Calculated properties

r2SCAN run on Pd-Ag compound Pd2Ag5 (space group C2/m) finished: colour CIELAB (L*) = 80, colour CIELAB (a*) = 0.00, colour CIELAB (b*) = 6, colour CIELAB (C*) = 6
r2SCAN run on Ba3SrMg4 (space group P4/mmm) finished: bulk modulus = 17 GPa
r2SCAN run on Ni4Pt3 (space group R3) finished: plasma frequency = 5.07 eV, rms Fermi velocity = 3.32 ×10⁵ m/s, resistivity times mean free path = 8.15 ×10⁻¹⁶ Ω m², lowest plasma frequency = 4.96 eV, highest plasma frequency = 5.13 eV, resistivity times mean free path along best axis = 7.85 ×10⁻¹⁶ Ω m²
r2SCAN+rVV10 shifted to the HSE06 gap run on C15H20O2 (space group Cc) finished: onset of direct absorption at 1 per μm = 5.07 eV, calculated onset above band gap = 0.04 eV, onset of direct absorption at 10 per μm = 5.45 eV, direct absorption at 589 nm = 0.00 per μm, efficiency of an ideal solar cell 0.5 μm thick by direct absorption = 0.0 %
r2SCAN+U run on GdFeO4 (gadolinium iron oxide) (space group I4_1/amd) finished: mean electron effective mass = 1.60 electron masses
r2SCAN+rVV10 run on Cs2PSe5 (space group P-1) finished: bulk modulus = 14 GPa
r2SCAN+rVV10 run on Ba2Pd2SbAs (space group P-6m2) finished: plasma frequency = 4.23 eV, rms Fermi velocity = 5.05 ×10⁵ m/s, resistivity times mean free path = 18.3 ×10⁻¹⁶ Ω m², lowest plasma frequency = 0.79 eV, highest plasma frequency = 5.14 eV, resistivity times mean free path along best axis = 12.6 ×10⁻¹⁶ Ω m²
r2SCAN run on Zr4O5N2 (space group I4cm) finished: hole mass (in the ab plane) = 4.0 m_e, hole mass (along c) = 0.94 m_e
r2SCAN run on chopinite Mg3(PO4)2 (space group P21/c) finished: field gradient Vzz (P) = 1.71 ×10²¹ V/m², field gradient's asymmetry (P) = 0.69
r2SCAN shifted to the HSE06 gap run on Al17O21N3 (space group P1) finished: onset of direct absorption at 1 per μm = 6.08 eV, calculated onset above band gap = 0.21 eV, onset of direct absorption at 10 per μm = 7.86 eV, direct absorption at 589 nm = 0.00 per μm, efficiency of an ideal solar cell 0.5 μm thick by direct absorption = 0.0 %
r2SCAN run on Sr2LaGe6 (strontium lanthanum germanide) (space group P6/mmm) finished: field gradient Vzz (Sr) = -0.22 ×10²¹ V/m², field gradient's asymmetry (Sr) = 0.00, quadrupole coupling size (Sr) = 1.59 MHz, highest NQR line (Sr) = 0.265 MHz, field gradient Vzz (La) = -0.84 ×10²¹ V/m², field gradient's asymmetry (La) = 0.00
r2SCAN run on Cu-Au-Ga compound Cu2AuGa (space group I-4m2) finished: unscreened plasma energy of free electrons = 8.07 eV, lowest plasmon = 13.16 eV, plasmonic quality −ε1/ε2 at 633 nm = 1.4, sunlight absorbed by an opaque piece = 24 %, daylight through a 10 nm film = 36 %, width of hyperbolic range = 0.00 eV
r2SCAN run on La2IrAl3 (space group R-3m) finished: absorption of a small sphere in water (400 to 700 nm) = 16 μm²/μm³, absorption of a small sphere in water (700 to 1350 nm) = 4.0 μm²/μm³
r2SCAN run on Pd14CuSb (palladium copper antimonide) (space group Amm2) finished: states at the Fermi level per eV per atom of its element (Pd 4d) = 1.21, states at the Fermi level per eV per atom of its element (Cu 3d) = 0.16, states at the Fermi level per eV per atom of its element (Sb 5s) = 0.094, states at the Fermi level per eV per atom of its element (Sb 5p) = 0.24
r2SCAN+U run on BaTi8O16 (space group I-4) finished: formation energy = -3.32 eV per atom
HSE06 run on LiCa2CeTe4 (space group P2/m) finished: calculated band gap = 1.51 eV
r2SCAN run on hexagonal diiron phosphide finished: colour CIELAB (L*) = 78, colour CIELAB (a*) = 3, colour CIELAB (b*) = 1, colour CIELAB (C*) = 3
r2SCAN+rVV10 run on CrMoSe4 (chromium molybdenum selenide) (space group P-6m2) finished: calculated band gap = 0.00 eV
r2SCAN run on WNi3 (space group I4/mmm) finished: states at Fermi level with spin-orbit coupling = 0.65 per eV per atom, cohesive energy with spin-orbit coupling = 5.36 eV/atom
r2SCAN+rVV10 shifted to the HSE06 gap run on InGaI2 (space group R-3m) finished: refractive index at 589 nm (across c) = 3.29, refractive index at 589 nm (along c) = 3.35
r2SCAN run on Sc2Zr3Ni2 (space group C2/m) finished: formation energy = -0.24 eV per atom
r2SCAN+rVV10 shifted to the HSE06 gap run on C22H20CuN4O6 (space group P-1) finished: refractive index at long wavelengths = 1.74, electronic permittivity = 3.02, refractive index at 589 nm = 1.78, birefringence at long wavelengths = 0.192, birefringence at 589 nm = 0.206, Abbe number = 27
r2SCAN+rVV10 run on BiInAl2Se6 (bismuth indium aluminum selenide) (space group C2/c) finished: volume = 26.3 Å³ per atom
HSE06 run on Li2TlInS4 (lithium thallium indium sulfide) (space group I-4) finished: calculated band gap = 2.58 eV
r2SCAN+rVV10 shifted to the HSE06 gap run on C8H10N2 (space group P21/c) finished: onset of direct absorption at 1 per μm = 7.82 eV, calculated onset above band gap = 0.23 eV, onset of direct absorption at 10 per μm = 8.28 eV, direct absorption at 589 nm = 0.00 per μm, efficiency of an ideal solar cell 0.5 μm thick by direct absorption = 0.0 %
r2SCAN run on Y2WO6 (yttrium oxytungstate) (space group P2_12_12_1) finished: electron mass (along a) = 5.0 m_e, electron mass (along b) = 25 m_e, electron mass (along c) = 26 m_e
r2SCAN run on Mg2Rh3Sb (magnesium rhodium antimonide) (space group Cmmm) finished: volume = 15.4 Å³ per atom
r2SCAN run on ordered Ta0.2Nb0.8Rh (space group P4/mmm) (remark: metallic, and in good metals electrons carry most of the heat) finished: bulk over shear modulus = 2.91, longitudinal sound speed = 5.56 km/s, transverse sound speed = 2.70 km/s, mean sound speed = 3.03 km/s, Debye temperature = 361 K, minimum lattice thermal conductivity = 0.98 W/(m K)
r2SCAN run on Mn-Pd-Cu-Ga compound MnPdCuGa (space group F-43m) finished: states at the Fermi level per eV per atom of its element (Mn 3d) = 0.38, states at the Fermi level per eV per atom of its element (Pd 4d) = 0.20, states at the Fermi level per eV per atom of its element (Cu 3d) = 0.11, states at the Fermi level per eV per atom of its element (Ga 4s) = 0.068, states at the Fermi level per eV per atom of its element (Ga 4p) = 0.46
r2SCAN+rVV10 run on graphite (carbon) (space group P6_3/mmc) finished: states at the Fermi level per eV per atom of its element (C 2p) = 0.004
r2SCAN run on KYbSiS4 (space group P21) finished: mean electron effective mass = 24.00 electron masses
r2SCAN run on TlLa2SbO7 (space group Imma) finished: electron density of states mass = 0.40 m_e, effective density of conduction states at 300 K = 6.3e+18 per cm³, distance to the next conduction band = 1.95 eV, hole mass = 1.2 m_e, hole density of states mass = 1.4 m_e, effective density of valence states at 300 K = 4.1e+19 per cm³